First-principles data

compound; case; method; remark; reaction energy relative to isolated adsorbed species, without coadsorbate interactions [eV]
reaction Ru(dmbd)(CO)2* → Ru(dmbd)(CO)* + CO* on Ru(10-11); dmbd: 2,3-dimethylbutadiene; optB88-vdW//rev-vdW-DF2; this method puts whole depositions too far uphill; -0.35
the reaction CH2OH* → CH2* + OH* on Mo(111); -; RPBE//rev-vdW-DF2; not checked against measurements; -1.28